First-principles data

We ran r²SCAN on PbNbS$_3$ [Pm$\bar{3}$m, No. 221] and found that its density of states within about 0.2 eV of the Fermi energy is 0.367 states/eV per atom. When Hf$_5$Te$_4$ [I4/m, No. 87] (+0.5% equibiaxial strain in (001)) is calculated with BLYP, the density of states within about 0.2 eV of the Fermi energy is 0.568 states/eV per atom. We ran r²SCAN on Zr2SnC MAX phase [P63/mmc] and found that its density of states within about 0.2 eV of the Fermi energy is 0.384 states/eV per atom, its G$_{Hill}$ is 89.38 GPa, its aggregate Young's modulus Y (VRH) is 220.4 GPa, its stiffness matrix element C11 is 248.4 GPa, its stiffness matrix element C12 is 69.61 GPa and its stiffness matrix element C13 is 86.79 GPa. In the lab, Zr2SnC (P63/mmc) shows a Young's modulus of 178 GPa (211 MAX phase). When Ir$_3$PbB [R$\bar{3}$m, No. 166] is calculated with LDA, the density of states within about 0.2 eV of the Fermi energy is 0.373 states/eV per atom. We ran LDA on RuPdSi [P4/nmm, No. 129] and found that its density of states within about 0.2 eV of the Fermi energy is 0.989 states/eV per atom. We ran SCAN on CoAl$_2$Sn$_2$ [C2/m, No. 12] and found that its density of states within about 0.2 eV of the Fermi energy is 0.389 states/eV per atom. When Y$_2$Ag [P$\bar{6}$2m, No. 189] is calculated with GGA-PBEsol, the density of states within about 0.2 eV of the Fermi energy is 0.805 states/eV per atom. We ran MS1 on Ti$_3$Ga$_4$ [Immm, No. 71] (under uniaxial strain of +2% in the [100] direction) and found that its density of states within about 0.2 eV of the Fermi energy is 0.514 states/eV per atom. We ran GGA-PBEsol on Ta$_2$WSiC$_4$ [P3m1, No. 156] and found that its density of states within about 0.2 eV of the Fermi energy is 0.485 states/eV per atom. When NiAs-type scandium monotelluride (strained +1.5% in shear between [1$\bar{1}$00] and [11$\bar{2}$0]) is calculated with MS0, the density of states within about 0.2 eV of the Fermi energy is 0.720 states/eV per atom, the ΔE vs. the undeformed cell is 0.532 meV per atom and the shear stress τ is 0.429 GPa. When FeCoAl [P63/mmc] is calculated with GGA-PBEsol, the density of states within about 0.2 eV of the Fermi energy is 0.854 states/eV per atom, the spin polarisation near the Fermi level is -42.64 % and the largest atomic spin magnetic moment is 2.296 μ_B. When Rh$_2$Al$_3$ [Fddd, No. 70] is calculated with r²SCAN, the density of states within about 0.2 eV of the Fermi energy is 0.253 states/eV per atom and the E − E(I4/mmm) is 32.24 meV per atom. When scandium dioxide [P4$_2$/mnm, No. 136] is calculated with LDA, the density of states within about 0.2 eV of the Fermi energy is 1.315 states/eV per atom and the E − E(C2/m) is 485.2 meV per atom. We ran LAK on infinite-layer SrCuO$_2$ [P4/mmm, No. 123] and found that its density of states within about 0.2 eV of the Fermi energy is 0.174 states/eV per atom and its average Fermi velocity is 6.864 10⁵ m/s. We ran LDA on Al$_5$N$_2$P$_2$As [I$\bar{4}$m2, No. 119] (in the unit cell of Al$_5$N$_2$P$_2$Sb) and found that its density of states within about 0.2 eV of the Fermi energy is 0.087 states/eV per atom. When Ba$_2$Al$_7$Sn [P$\bar{4}$m2, No. 115] (in the unit cell of Ba$_2$Ga$_7$Sn) is calculated with LDA, the density of states within about 0.2 eV of the Fermi energy is 0.298 states/eV per atom.